DFT results

Task: estimate the r2SCAN result for La3BiSe6 [Cmc2_1, no. 36].
Answer: theoretical density 5.87 g/cc, energy above the convex hull of competing phases 42 meV atom⁻¹ and cohesive energy per atom 4.75 eV/atom

Task: estimate the r2SCAN+U result for LiNi3O4 [C2/m, no. 12].
Answer: theoretical density 5.81 g/cc and energy above the convex hull of competing phases 7 meV atom⁻¹

Q: What does r2SCAN give for Ca3Ga2P4 [C2/c, no. 15]?
A: The theoretical density is 3.18 g/cc, the energy above the convex hull of competing phases is -2 meV atom⁻¹ and the cohesive energy per atom is 3.89 eV/atom.
In experiments on it, the density is 3.174 g/cm³ (monoclinic, single crystal, 200 K, X-ray density).

Q: What does r2SCAN give for Be2Ge2AsP3 [C2, no. 5]?
A: The theoretical density is 3.81 g/cc, the energy above the convex hull of competing phases is 4 meV atom⁻¹ and the cohesive energy per atom is 3.86 eV/atom.

Q: What does r2SCAN give for Pr2Pd4P3 [I-4m2, no. 119]?
A: The theoretical density is 7.96 g/cc, the energy above the convex hull of competing phases is -30 meV atom⁻¹ and the total DOS at the Fermi energy is 0.17 per eV per atom.

Task: estimate the r2SCAN result for C40 NbSi2 [P6222].
Answer: theoretical density 5.67 g/cc, energy above the convex hull of competing phases -124 meV atom⁻¹, cohesive energy per atom 5.78 eV/atom and total DOS at the Fermi energy 0.34 per eV per atom
Experimentally, it has a density of 5.72 g/cm³.

Task: estimate the r2SCAN result for GdCoRu [Imma, no. 74].
Answer: theoretical density 10.36 g/cc, energy above the convex hull of competing phases -19 meV atom⁻¹, cohesive energy per atom 5.22 eV/atom and total DOS at the Fermi energy 0.92 per eV per atom

Task: estimate the r2SCAN result for Ti3PbN [Cmcm, no. 63].
Answer: theoretical density 7.81 g/cc, energy above the convex hull of competing phases -11 meV atom⁻¹, cohesive energy per atom 5.27 eV/atom and total DOS at the Fermi energy 0.65 per eV per atom

Q: What does r2SCAN give for α-CuInSe2?
A: The theoretical density is 5.68 g/cc, the energy above the convex hull of competing phases is -35 meV atom⁻¹, the cohesive energy per atom is 3.40 eV/atom and the total DOS at the Fermi energy is 0.00 per eV per atom.
When it is measured, the density is 5.89 g/cm³ (chalcopyrite) and the cohesive energy is 3.239 eV per atom (heat of atomization).

Task: estimate the r2SCAN+rVV10 result for Bi3InS6 [P21/m].
Answer: theoretical density 6.33 g/cc, energy above the convex hull of competing phases 45 meV atom⁻¹ and cohesive energy per atom 3.35 eV/atom

Task: estimate the r2SCAN result for BaAs2O6 [P-31m, no. 162].
Answer: theoretical density 5.20 g/cc, energy above the convex hull of competing phases -56 meV atom⁻¹ and cohesive energy per atom 4.64 eV/atom

Q: What does r2SCAN+rVV10 give for olivine-type Mg2SiS4 [Pnma, no. 62]?
A: The theoretical density is 2.46 g/cc, the energy above the convex hull of competing phases is -46 meV atom⁻¹ and the cohesive energy per atom is 4.30 eV/atom.